MgRb2I2Cl2 (I4/mmm, tetragonal) by r2SCAN+D3(BJ)-ATM (remark: doubtful: the cell and its end members may not have kept one structure) => excess enthalpy over a mechanical mixture of I4/mmm Rb2MgI4 and I4/mmm Rb2MgCl4 90.10 meV atom⁻¹
In2Pd3Au (Amm2, orthorhombic), same cell size and shape as AuAg3In2 by DFT-HSE06 => theoretical E_gap 0.00 eV